Crystal  Symmetry  System  Functional  Result
orthorhombic RuGa2  Fddd  -  DFT-r2SCAN  ρ_calc 9.51 g/cm³; energy relative to the most stable decomposition products -64 meV per atom; cohesive energy of the solid 4.42 eV/atom
A15 V3Sn  Pm-3n  spin polarization neglected  DFT-r2SCAN  ρ_calc 7.50 g/cm³; cohesive energy of the solid 4.42 eV/atom; density of states at the Fermi level 1.42 per eV per atom
RbUO3Cl  P21/m  -  DFT-r2SCAN  ρ_calc 5.30 g/cm³; cohesive energy of the solid 5.60 eV/atom
LaPtCd  P-62m  -  DFT-r2SCAN  ρ_calc 10.39 g/cm³; energy relative to the most stable decomposition products -13 meV per atom; cohesive energy of the solid 4.51 eV/atom; density of states at the Fermi level 0.75 per eV per atom
tetragonal Cs3RuO5  I4/mcm  -  DFT-r2SCAN  ρ_calc 4.66 g/cm³
tetragonal LuOs2Be4  P42/mnm  -  DFT-r2SCAN  ρ_calc 11.24 g/cm³; energy relative to the most stable decomposition products 308 meV per atom; cohesive energy of the solid 5.13 eV/atom; density of states at the Fermi level 0.31 per eV per atom
trigonal MgMnBi2  P-3m1  -  DFT-r2SCAN  ρ_calc 7.96 g/cm³; cohesive energy of the solid 2.48 eV/atom; density of states at the Fermi level 0.392 per eV per atom
monoclinic PtGa2Br8  C2/m  -  r²SCAN+rVV10  ρ_calc 4.72 g/cm³; energy relative to the most stable decomposition products 14 meV per atom; cohesive energy of the solid 2.91 eV/atom
orthorhombic NbNiOs2  Cmcm  -  DFT-r2SCAN  ρ_calc 15.78 g/cm³; cohesive energy of the solid 7.04 eV/atom; density of states at the Fermi level 0.51 per eV per atom
BaPd3Ge2  P6/mmm  -  DFT-r2SCAN  ρ_calc 8.40 g/cm³; energy relative to the most stable decomposition products 74 meV per atom; cohesive energy of the solid 4.30 eV/atom; density of states at the Fermi level 0.67 per eV per atom
rhombohedral CdZn2F6  R-3  -  r²SCAN+rVV10  ρ_calc 5.30 g/cm³; energy relative to the most stable decomposition products 125 meV per atom; cohesive energy of the solid 3.58 eV/atom
rhombohedral CaPtO3  R-3  -  r²SCAN+U  ρ_calc 7.38 g/cm³; energy relative to the most stable decomposition products 76 meV per atom
Ba2LaTaO6  R-3  -  DFT-r2SCAN  ρ_calc 7.08 g/cm³; energy relative to the most stable decomposition products -31 meV per atom; cohesive energy of the solid 6.68 eV/atom
Bi3GaO6  R3  -  r²SCAN+rVV10  ρ_calc 9.21 g/cm³; cohesive energy of the solid 4.17 eV/atom
Li3Mn3SiAs2  P-62m  -  DFT-r2SCAN  ρ_calc 4.28 g/cm³; cohesive energy of the solid 3.12 eV/atom; density of states at the Fermi level 0.20 per eV per atom
tetragonal BaAl2Te4  P4/nbm  -  r²SCAN+rVV10  ρ_calc 4.75 g/cm³; energy relative to the most stable decomposition products -69 meV per atom; cohesive energy of the solid 3.88 eV/atom
Na3TlBr4  Pm-3m  -  r²SCAN+rVV10  ρ_calc 4.17 g/cm³; energy relative to the most stable decomposition products 68 meV per atom; cohesive energy of the solid 2.98 eV/atom
orthorhombic YFeCo  Imma  -  DFT-PBEsol  ρ_calc 7.49 g/cm³; density of states at the Fermi level 0.96 per eV per atom
hexagonal BaNbS3  P63/mmc  -  r²SCAN+rVV10  ρ_calc 4.66 g/cm³; energy relative to the most stable decomposition products 4 meV per atom; cohesive energy of the solid 5.41 eV/atom; density of states at the Fermi level 0.26 per eV per atom
Yb2CH2  P-3m1  -  DFT-r2SCAN  ρ_calc 9.09 g/cm³; energy relative to the most stable decomposition products 157 meV per atom; cohesive energy of the solid 3.64 eV/atom; density of states at the Fermi level 1.69 per eV per atom
monoclinic Li8Bi2O7  C2/m  -  DFT-r2SCAN  ρ_calc 4.83 g/cm³; cohesive energy of the solid 3.92 eV/atom
tetragonal ReAlSi  P4/mmm  -  DFT-r2SCAN  ρ_calc 9.91 g/cm³; cohesive energy of the solid 5.71 eV/atom; density of states at the Fermi level 0.09 per eV per atom
monoclinic Mg2AlO2(BO3)  P2/m  -  DFT-r2SCAN  ρ_calc 3.34 g/cm³; energy relative to the most stable decomposition products 82 meV per atom; cohesive energy of the solid 5.99 eV/atom
tetragonal SrCaCu2O4  I-42m  -  DFT-PBE  ρ_calc 5.11 g/cm³; energy relative to the most stable decomposition products 24 meV per atom; cohesive energy of the solid 4.60 eV/atom; density of states at the Fermi level 0.20 per eV per atom